DFT results

Crystal; Space group; System; Theory; Remark; Result
low-density amorphous InGaZnO4 (4.75 g/cm³); -; "In atom (bonded to 6 O; to 5 O without the defect; 3.97 Å from the defect) at an O vacancy (charge +2; the missing O was bonded to 3 In; nearest metals In at 2.4 Å, In at 2.6 Å, In at 2.9 Å, Zn at 3.1 Å and In at 4.0 Å)"; r2SCAN; "such values missed their lab check, which had only other elements; a learned potential made the glass"; "C_Q(¹¹⁵In) -185 MHz; quadrupolar asymmetry parameter ηQ 0.62"
amorphous SiO2 with 4.1 OH per nm²; -; "band of the antisymmetric Si-O stretch of O bonded to two Si (mixed with the rock of CH3 bonded to N; one mode per cell) at the reacting site after the step O-H* + SiMe3(NMe2) → O-SiMe2(NMe2)* + CH4, 1.5 nm² cell"; rev-vdW-DF2; "such values missed their lab check in r2SCAN+rVV10; one small patch, and a learned potential made the glass; the product may have lower forms"; vibrational frequency in the harmonic approximation 1087 cm-1
the reaction Al(CH3)3Cl* + RuCl3* → Al(CH3)2Cl* + Ru(CH3)Cl3* on Al-terminated RuAl(100); -; -; r²SCAN+rVV10//rev-vdW-DF2; "this method puts whole depositions too far uphill; an adsorbate has partly split; a bond is so stretched that an adsorbate may be little more than its pieces"; reaction energy with each species adsorbed separately -0.58 eV
CuAu-I GaAlAs2; -; lithium dopant on a gallium site, an ordered alloy; DD-RSH-CAM; a further charge may be stable; "most positive stable charge state 0.00 e; lowest stable charge state -2 e"
3C-silicon carbide; F-43m, #216; iridium dopant on a silicon site, charge +1; r²SCAN + T-matrix; "not checked against measurements; the defect's scattering is probably a little low; a weak resonance can come from the cell's size"; phonon-scattering resonance frequency f_res 3.5 THz
silicon; Fd-3m, #227; Si vacancy at an extrinsic Frank partial, Burgers vector 1/3⟨111⟩, line along ⟨110⟩, fault plane (111), core structure: 5/7 ring, with every atom fourfold, one defect per 15.4 Å of line; r2SCAN; -; distance from the dislocation core center to the most stable site, q = 0 1.2 Å
initially clean m-HfO2(-111) with an adsorbed HF density of 1.5 × 10¹⁴ cm⁻²; -; removal of one surface atom as H2O(g), 1.31 nm² cell; HSE06//r²SCAN+rVV10; "not checked against measurements; an upper bound"; lowest removal energy found among the sites, with any ligands supplied by the surface 2.12 eV
step with initial state cyclo[C(C(CH2)2)CHCHC(CH3)CHCH]* and final state cyclo[C(C(CH2)2)CCHC(CH3)CHCH]* + H* on Ru (10-15); -; -; r²SCAN+rVV10//rev-vdW-DF2; the same calculation in rev-vdW-DF2 missed its lab check; activation energy (Ea) relative to the adsorbed reactant state 0.55 eV
I-transfer step from adsorbed SiI(CH3)2 to the Cu(111) surface, SiI(CH3)2* → Si(CH3)2* + I*; -; -; harmonic transition-state theory on r²SCAN+rVV10//rev-vdW-DF2; "the same calculation in rev-vdW-DF2 missed its lab check on barriers; an adsorbate has partly split"; "lg(k_fwd/s⁻¹) at 200 °C 13.0; lg(k_fwd/s⁻¹) at 300 °C 13.0; lg(k_fwd/s⁻¹) at 400 °C 12.9"
m-zirconium dioxide; -; arsenic dopant on an oxygen site, charge 0, spin 1/2, on the O site with 3 Zr at a mean 2.09 Å, about C1 symmetry, nucleus: O with 4 Zr at 2.18 to 2.27 Å, 2.81 Å from the atom with the most spin; r²SCAN on HSE06 geometries; "this charge is never the stable one; in a test radical the isotropic part was over 25% off the all-electron value"; "¹⁷O A_iso -43.7 MHz; ¹⁷O anisotropic hfi parameter (A∥ − a)/2 -10.3 MHz"
isolated system of one neutral silver atom and one neutral thallium atom; -; lowest electronic state found, relative to the separate atoms; scalar-relativistic Hartree-Fock; not checked against measurements; "interaction energy ΔE_int at 0.4 Å 8417.6 eV; interaction energy ΔE_int at 0.45 Å 5880.3 eV; interaction energy ΔE_int at 0.5 Å 4244.6 eV; interaction energy ΔE_int at 0.6 Å 2374.9 eV; interaction energy ΔE_int at 0.7 Å 1376.1 eV; interaction energy ΔE_int at 0.8 Å 817.8 eV"
SiO2 on (110) silicon; -; Si dangling bond (backed by three Si, a centre of the Pb family) near the interface, 0.9 Å into the Si from interface 1, total charge 0, reaction: Si• + H2O → Si-OH + H; RPBE + transition-state theory with a kT/h prefactor; "one path at one site in one model; the bonds that change differ from those named; the released atom ends up bonded, not free; not checked against measurements"; "log10 of the backward rate constant in s⁻¹, including ZPE correction, at 125 °C 3.1; log10 of the backward rate constant in s⁻¹, including ZPE correction, at 400 °C 7.4"
O-transfer step from adsorbed MoO(CH2CHCH2) to the Mo(321) surface, MoO(CH2CHCH2)* → Mo(CH2CHCH2)* + O*; -; -; optB88-vdW//rev-vdW-DF2; this method puts whole depositions too far uphill; reaction energy with each species adsorbed separately -0.16 eV
iridium; -; substitutional phosphorus; PBEsol; this method missed its lab check; "relaxation volume ΔV_rel -0.5 Å^3; biaxial strain coefficient of the formation energy, (111) plane, tensile strain positive 20 meV/%; strain derivative of the defect formation energy for uniaxial stress along [100] (tensile strain positive), minimum over defect orientations -13 meV/%; strain derivative of the defect formation energy for uniaxial stress along [100] (tensile strain positive), maximum over defect orientations 15 meV/%"
amorphous 1:3:6 indium-gallium-zinc oxide; -; "O atom (bonded to 1 In, 1 Ga and 2 Zn; 2.57 Å from the defect) at an O vacancy (charge 0; the missing O was bonded to 1 In, 2 Ga and 1 Zn; nearest metals Ga at 1.6 Å, Ga at 1.7 Å, Zn at 1.8 Å, In at 2.8 Å and Ga at 3.2 Å)"; HSE06 on r²SCAN geometries; "such values missed their lab check; a learned potential made the glass"; ¹⁷O quadrupolar coupling constant C_Q -2.88 MHz
*Al(CH3)ClF → *Al(CH3)F + *Cl on the Al/Rh-terminated RhAl(110) facet; -; -; rev-vdW-DF2; -; "length of the breaking Al-Cl bond in the transition state 2.53 Å; abs(ν_imag) at the TS, rigid slab 23 cm-1; net Bader charge of the adsorbate at the transition state -0.27 e; zero-point energy correction to the forward activation energy -0.01 eV"